Calculated properties

| crystal | symmetry | case | method | remark | result |
|---|---|---|---|---|---|
| SbZr₅ | Cmmm | - | DFT-HSE06 | - | DOS within ~0.2 eV of EF 0.819 states/eV per atom |
| GePt₂ | P6₃/mmc | in the Ni₂Ge lattice | SCAN | - | DOS within ~0.2 eV of EF 0.381 states/eV per atom |
| NiAs-type NbS | P63/mmc | at 2.5 GPa | MS2 | - | DOS within ~0.2 eV of EF 0.663 states/eV per atom; Fermi-surface average of vF 5.454 10⁵ m/s |
| AlCo₅ | P-62m | under biaxial strain of +1% in the (0001) plane | DFT-PBEsol | - | DOS within ~0.2 eV of EF 1.257 states/eV per atom; near-EF spin polarization -62.51 %; highest spin magnetic moment among all atomic sites 1.405 μB; magnetocrystalline anisotropy energy (MAE, easy axis positive) 0.020 meV atom⁻¹; volumetric magnetocrystalline anisotropy Kmc (positive for easy axis, negative for easy plane) 0.297 MJ/m³; M_orb for the most magnetic atomic species 0.071 μB |
| AlRhRuTi | F-43m | under biaxial strain of -1.2% in the (110) plane | DFT (LDA) | - | DOS within ~0.2 eV of EF 0.064 states/eV per atom; strain energy per atom 5.740 meV atom⁻¹; average of the two in-plane principal stresses (tension taken as positive) -5.781 GPa |
| AuIn2 | Fm-3m | -1.5% biaxial strain in the (110) plane | DFT-HSE06 | - | DOS within ~0.2 eV of EF 0.302 states/eV per atom; Fermi-surface average of vF 13.51 10⁵ m/s; average of the two in-plane principal stresses (tension taken as positive) -1.640 GPa |
| As₃Gd₂Ir₄Mn | P-4m2 | - | LDA+U | - | DOS within ~0.2 eV of EF 0.482 states/eV per atom; near-EF spin polarization 17.26 %; highest spin magnetic moment among all atomic sites 6.906 μB |
| HfTaGe | P4/nmm | at 7.5 GPa | DFT-r2SCAN | - | DOS within ~0.2 eV of EF 0.318 states/eV per atom |
| BDyPRu₂ | Cmcm | - | DFT-HSE06 | - | DOS within ~0.2 eV of EF 0.343 states/eV per atom; near-EF spin polarization -1.76 %; highest spin magnetic moment among all atomic sites 5.016 μB |
| Al₃FeHf₃Pt₂ | P-62m | - | optB88-vdW | doubtful | DOS within ~0.2 eV of EF 0.519 states/eV per atom |
| Co₂Ga₂Ge | P-3m1 | - | r2SCAN+rVV10 | - | DOS within ~0.2 eV of EF 0.634 states/eV per atom |
| IrMnZr | Imma | under biaxial strain of +1.5% in the (001) plane | DFT-PBEsol | - | DOS within ~0.2 eV of EF 1.005 states/eV per atom; highest spin magnetic moment among all atomic sites 2.259 μB; strain energy per atom 6.889 meV atom⁻¹; average of the two in-plane principal stresses (tension taken as positive) 4.745 GPa |
| B₂Co₃ | P4/mbm | under an applied pressure of 6 GPa | DFT-r2SCAN | - | DOS within ~0.2 eV of EF 0.844 states/eV per atom; near-EF spin polarization -29.94 %; highest spin magnetic moment among all atomic sites 0.953 μB |
| Sc4AsTe4 | I4/m | - | vdW-DF-C09 | - | DOS within ~0.2 eV of EF 0.417 states/eV per atom |
| LuN₂ | Fm-3m | - | DFT-r2SCAN | - | DOS within ~0.2 eV of EF 1.228 states/eV per atom; Fermi-surface average of vF 3.565 10⁵ m/s |
| Cl₃Cs₂F₂Zn | Amm2 | uniaxial strain ∥ [010]: +1%, transverse dimensions constant | DFT-r2SCAN | - | DOS within ~0.2 eV of EF 1.022 states/eV per atom |
| CoNi₃ | P-6m2 | +1.5% biaxial (0001) strain at constant perpendicular cell length | DFT-PBEsol | doubtful: the average over energy may be far from the value at the Fermi level itself, and can even change the other way | DOS within ~0.2 eV of EF 1.451 states/eV per atom |
| Ca2Zn4AlSi3 | C222 | - | DFT-PBEsol | doubtful | DOS within ~0.2 eV of EF 0.216 states/eV per atom |
| neptunium (Np) | Im-3m | - | DFT-HSE06 | - | DOS within ~0.2 eV of EF 2.530 states/eV per atom; Fermi-surface average of vF 3.841 10⁵ m/s |
| Co₂MoSi₃Ti₃ | Amm2 | under biaxial strain of +1% in the (001) plane | HSEsol+SOC | - | DOS within ~0.2 eV of EF 0.379 states/eV per atom |
| LaHgPb | P63mc | - | DFT-r2SCAN | - | DOS within ~0.2 eV of EF 0.580 states/eV per atom |
| Bi₂GaIn₂P | I-4m2 | - | revTPSS | - | DOS within ~0.2 eV of EF 0.078 states/eV per atom |
| AlPbZnZr | Pmmm | -2.4% biaxial (001) strain at constant perpendicular cell length | GAM | - | DOS within ~0.2 eV of EF 0.426 states/eV per atom; strain energy per atom 16.08 meV atom⁻¹; average of the two in-plane principal stresses (tension taken as positive) -5.362 GPa |
| Sc₂Sn | P4/nmm | - | DFT-PBEsol | - | DOS within ~0.2 eV of EF 0.823 states/eV per atom |
| AlFe₄Hf₃ | R-3m | - | LAK | - | DOS within ~0.2 eV of EF 0.542 states/eV per atom |
| 1T-silicon ditelluride | - | +1.2% uniaxial deformation along [1-100] | r2SCAN+D4 | - | DOS within ~0.2 eV of EF 0.402 states/eV per atom; Fermi-surface average of vF 5.024 10⁵ m/s; strain energy per atom 0.616 meV atom⁻¹; uniaxial stress (tension positive) 0.637 GPa |
| GePRh₂Y | I4mm | - | DFT-HSE06 | - | DOS within ~0.2 eV of EF 0.341 states/eV per atom |
| RuAl3 | P63/mmc | - | DFT (LDA) | - | DOS within ~0.2 eV of EF 0.255 states/eV per atom |
| NiAl3 | Pmmm | +1.6% biaxial strain in the (001) plane, other dimensions held | WC | - | DOS within ~0.2 eV of EF 0.415 states/eV per atom; Fermi-surface average of vF 7.481 10⁵ m/s |
| AuPt | R-3m | - | TPSS | - | DOS within ~0.2 eV of EF 0.595 states/eV per atom; Fermi-surface average of vF 6.389 10⁵ m/s |
| Ge₂W | I4/mmm | - | HSE03 | - | DOS within ~0.2 eV of EF 0.143 states/eV per atom |
| Al3NAs2 | P-3m1 | - | WC | - | DOS within ~0.2 eV of EF 0.257 states/eV per atom |